* cubic calcium hydride fluoride (CaHF) [No. 216], (110)-oriented surface, 9.5 Å film: PBE ionization potential 4.8 eV
* orthorhombic BiInNi2 [No. 31]: r²SCAN density of states within about 0.2 eV of the Fermi level 0.633 states/eV per atom
* orthorhombic Al4NiCoRu2 [No. 65], iridium dopant on a ruthenium site, 12.5% Ir: r²SCAN lattice constant a 5.908 Å, lattice constant b 11.46 Å, lattice constant c 2.949 Å, mean distance from the doped site to its 14 nearest neighbours 2.709 Å, change in volume per atom 0.095 %
* rhombohedral Al2MgN2 [No. 166], (11-20)-oriented surface, 9.1 Å film: PBE surface energy 1.8 J/m²
* SiO2, (001) film, about 9 Å thick, with S for the outermost O: PBE ionization potential 7.1 eV
* rhombohedral CdSiH6 [No. 148], neutral cadmium vacancy defect, 32-atom cell: PBEsol density of states within about 0.4 eV of the Fermi level 0.142 states/eV per atom
* NiSi2 [Fm-3m], neutral Ni vacancy, 24-atom cell, Si-rich: optB88-vdW (remark: doubtful: it includes the strain energy of another functional's geometry) defect formation energy 1.1 eV
* VNbC2 [R-3m], neutral Nb vacancy, 28-atom cell: r²SCAN mean outward shift of the defect site's first shell of neighbours 0.004 Å, largest shift of a host atom 0.152 Å
* orthorhombic TaTlS3 [No. 62], (010)-oriented surface, 3.5 Å film: LAK ionization potential 6.7 eV
* Sn3CdO4, silver dopant on a tin site (site 2 of 2) in a sheet, 16.7% Ag: r²SCAN density of states within about 0.4 eV of the Fermi level 0.267 states/eV per atom
* rhombohedral ordered In0.5Ga0.5N [No. 160], selenium dopant on a nitrogen site (next to 1 Ga and 3 In), 1 in 14: PBE substitution energy 1.5 eV
* hexagonal ZnCdPF [No. 187], (11-20)-oriented surface, 8.1 Å film: LDA surface energy 0.4 J/m²